double perovskite ReScSr2O6 by DFT-r2SCAN -> ρ 6.50 g/cm3, energy relative to competing phases -28 meV/atom, crystal binding energy relative to isolated atoms 6.17 eV atom⁻¹